Calculations on ScHfSn (#129) with r2SCAN yield a bulk resistivity × MFP, c direction of 69.29 10⁻¹⁶ Ω m².

Calculations on CaYRh$_{2}$ (#123) with PBEsol yield a bulk resistivity × MFP, c direction of 13.35 10⁻¹⁶ Ω m², a ν$_{H}$ of 0.321, a longitudinal sound velocity v$_{l}$ (polycrystalline) of 4.434 km s⁻¹, a v$_{t}$ (polycrystal) of 2.276 km s⁻¹ and a Θ$_{D}$ (elastic) of 283.1 K.

With PBEsol, we obtain for MgLaPt$_{2}$Al$_{2}$ (#164) a bulk resistivity × MFP, c direction of 16.98 10⁻¹⁶ Ω m².

Calculations on SrAu$_{2}$Si$_{2}$ (#139) with PBEsol yield a bulk resistivity × MFP, c direction of 11.95 10⁻¹⁶ Ω m².

With optPBE-vdW, we obtain for SrMg$_{3}$La$_{2}$ (#123) a bulk resistivity × MFP, c direction of 24.59 10⁻¹⁶ Ω m².

With r2SCAN, we obtain for HfZrCu (P4/nmm) (remark: doubtful) a bulk resistivity × MFP, c direction of 29.91 10⁻¹⁶ Ω m².

With r2SCAN, we obtain for Pd (R-3m) a bulk resistivity × MFP, c direction of 8.083 10⁻¹⁶ Ω m².

With PBEsol, we obtain for Hf$_{3}$BN (#160) a bulk resistivity × MFP, c direction of 19.32 10⁻¹⁶ Ω m², a ν$_{H}$ of 0.329, a longitudinal sound velocity v$_{l}$ (polycrystalline) of 4.367 km s⁻¹, a v$_{t}$ (polycrystal) of 2.203 km s⁻¹ and a Θ$_{D}$ (elastic) of 299.8 K.

With PBEsol, we obtain for Ta$_{2}$Ru (#164) a bulk resistivity × MFP, c direction of 12.14 10⁻¹⁶ Ω m².

With r2SCAN, we obtain for HfZrNbN2 (R3m) a bulk resistivity × MFP, c direction of 8.121 10⁻¹⁶ Ω m².

With r2SCAN, we obtain for AgPd (#129) (2/2 superlattice) a bulk resistivity × MFP, c direction of 12.32 10⁻¹⁶ Ω m².

Calculations on CaZnSn (P63/mmc) with r2SCAN yield a bulk resistivity × MFP, c direction of 470.8 10⁻¹⁶ Ω m².

With r2SCAN, we obtain for SrAgLiSi2 (I-4m2) (on the lattice of SrAgCuSi2) a bulk resistivity × MFP, c direction of 11.37 10⁻¹⁶ Ω m².

Calculations on YRu$_{2}$Zn$_{2}$C (#123) with r2SCAN yield a bulk resistivity × MFP, c direction of 20.41 10⁻¹⁶ Ω m².

Calculations on CaNi3Zn2 (P6/mmm) with r2SCAN yield a bulk resistivity × MFP, c direction of 6.710 10⁻¹⁶ Ω m².

Calculations on VTa$_{2}$W$_{3}$ (#123) with r2SCAN yield a bulk resistivity × MFP, c direction of 8.086 10⁻¹⁶ Ω m².

With r2SCAN, we obtain for CaZnPtGe$_{2}$ (#119) a bulk resistivity × MFP, c direction of 14.91 10⁻¹⁶ Ω m².

With r2SCAN, we obtain for Ag2SiSn (P4/mmm) (on the lattice of Ag2GaSn) a bulk resistivity × MFP, c direction of 11.40 10⁻¹⁶ Ω m².

Calculations on YZnP (#187) with r2SCAN yield a bulk resistivity × MFP, c direction of 86.16 10⁻¹⁶ Ω m².

Calculations on rutile-type IrO$_{2}$ ([001] axis strained uniaxially by -3%) with r2SCAN yield a bulk resistivity × MFP, c direction of 17.43 10⁻¹⁶ Ω m², a total energy per atom referenced to zero strain of 15.31 meV per atom and an applied uniaxial stress (σ > 0 for tension) of -14.90 GPa.

Calculations on NiGe$_{2}$ (#140) with r2SCAN yield a bulk resistivity × MFP, c direction of 11.49 10⁻¹⁶ Ω m².

Calculations on TaTiMoRh (#99) with r2SCAN yield a bulk resistivity × MFP, c direction of 36.30 10⁻¹⁶ Ω m².

Calculations on ScNbSn (#129) (constrained to the ScNbGe lattice) with PBEsol yield a bulk resistivity × MFP, c direction of 12.69 10⁻¹⁶ Ω m².

With r2SCAN, we obtain for MgHf$_{2}$Pd$_{3}$ (#123) a bulk resistivity × MFP, c direction of 16.65 10⁻¹⁶ Ω m².

With SCAN+rVV10, we obtain for BeCu$_{2}$ (#139) a bulk resistivity × MFP, c direction of 8.490 10⁻¹⁶ Ω m².

Calculations on Al4Si (I4/m) with PBEsol yield a bulk resistivity × MFP, c direction of 5.145 10⁻¹⁶ Ω m².

With r2SCAN, we obtain for Pd$_{2}$Ni$_{2}$GeSi (#99) a bulk resistivity × MFP, c direction of 30.03 10⁻¹⁶ Ω m².

Calculations on LuCo3B2 (P6/mmm) with PBEsol yield a bulk resistivity × MFP, c direction of 4.636 10⁻¹⁶ Ω m².

Calculations on RuCuAl$_{2}$ (#160) with AM05 yield a bulk resistivity × MFP, c direction of 8.159 10⁻¹⁶ Ω m².

With PBEsol, we obtain for Rh$_{2}$PtInB (#123) a bulk resistivity × MFP, c direction of 96.97 10⁻¹⁶ Ω m², a ν$_{H}$ of 0.341, a longitudinal sound velocity v$_{l}$ (polycrystalline) of 5.077 km s⁻¹, a v$_{t}$ (polycrystal) of 2.495 km s⁻¹ and a Θ$_{D}$ (elastic) of 345.8 K.

With r2SCAN, we obtain for SrSi$_{2}$ (#194) a bulk resistivity × MFP, c direction of 26.04 10⁻¹⁶ Ω m².

With r2SCAN, we obtain for Mo$_{2}$Ru$_{3}$ (#139) (constrained to the V$_{2}$Ru$_{3}$ lattice) a bulk resistivity × MFP, c direction of 15.24 10⁻¹⁶ Ω m².